- ordered InP$_{0.5}$As$_{0.5}$ in P$\bar{4}$m2: GFN1-xTB (tight binding) shear modulus (Hill average) 19.07 GPa, Young's modulus (Hill average) 51.74 GPa, elastic constant C11 90.74 GPa, elastic constant C12 38.96 GPa, elastic constant C13 51.27 GPa, elastic constant C33 77.40 GPa
- Sr2TiSnO6 in P4/mmm: PBE shear modulus (Hill average) 95.77 GPa, Young's modulus (Hill average) 238.2 GPa, elastic constant C11 288.5 GPa, elastic constant C12 86.50 GPa, elastic constant C13 87.44 GPa
- TaInO$_2$ in P$\bar{6}$m2: r2SCAN+rVV10 density of states within about 0.2 eV of the Fermi level 0.266 states/eV per atom
- Cu$_2$ScAlO$_4$ in P$\bar{3}$m1: PBE volume 11.6 Å³/atom